Calculated properties

## KTlIn2Se4 (space group P4/mcc, tetragonal)
r2SCAN+rVV10 results
calculated bandgap: 2.19 eV

## 6H-perovskite Ba3NiRu2O9
r2SCAN meta-GGA results
bulk modulus B0: 122 GPa

## Y2AgAuO4 (space group P-6m2, hexagonal)
r2SCAN meta-GGA results
calculated bandgap: 2.66 eV

## Bi2Mg3O6(OH)4(021) surface (space group Cm, monoclinic)
r2SCAN+rVV10 results
surface energy per unit area: 0.91 J m-2

## Ta2Si3As (space group P3112, trigonal)
r2SCAN meta-GGA results
calculated bandgap: 0.00 eV

## YFe11Si (space group P4/nmm, tetragonal)
DFT (PBEsol) results
volume: 12.3 Å^3/atom

## BaCoN (space group P4/mmm, tetragonal)
r2SCAN meta-GGA results
shear modulus of elasticity: 40 GPa
Young's modulus E: 103 GPa

## La11Ni8Sb11 (space group C2, monoclinic)
HSE06 hybrid DFT results
calculated bandgap: 0.13 eV

## BiReO5 (space group P-1)
rev-vdW-DF2 results
energy per unit area required to peel a layer from the bulk: 16.6 meV Å⁻²

## GaF (space group Pbcm, orthorhombic)
r2SCAN meta-GGA results
magnetic moment per atom: 0.00 μB/atom

## Rb2GeBr4 (space group P42/m, tetragonal)
r2SCAN meta-GGA results
mass per unit volume: 3.22 g/cm3
energy of cohesion: 2.90 eV per atom

## Ti7TcO16 (space group C2/c, monoclinic)
r2SCAN meta-GGA results
volume: 11.5 Å^3/atom

## AgAl3P2Te2 (space group P-4m2, tetragonal)
r2SCAN+rVV10 results
magnetic moment per atom: 0.00 μB/atom

## distorted-rutile NbO2(101) surface (space group I41/a, tetragonal)
r2SCAN meta-GGA results
remark: perhaps lowered by a distortion
surface energy per unit area: 1.29 J m-2

## Ba3PO4N (space group P21/c, monoclinic)
r2SCAN meta-GGA results
mass per unit volume: 5.69 g/cm3
ΔE vs. competing phases: 7 meV per atom
energy of cohesion: 5.48 eV per atom

## AcZrO2N (space group Pna21, orthorhombic)
DD-RSH-CAM with spin-orbit coupling results
calculated bandgap: 3.74 eV